LAK on r²SCAN geometries run on a-InGaZnO4 (cooling rate 270 K/ps), Ga atom (bonded to 4 O; to 5 O without the defect; 2.36 Å from the defect) at an O vacancy (charge 0; the missing O was bonded to 2 In and 1 Ga; nearest metals In at 1.7 Å, In at 2.1 Å, Ga at 2.4 Å, Ga at 3.1 Å and Ga at 3.4 Å) (remark: such values missed their lab check; a learned potential made the glass; the structure isn't a minimum in HSE06) finished: ⁷¹Ga quadrupolar coupling constant C_Q = -19.1 MHz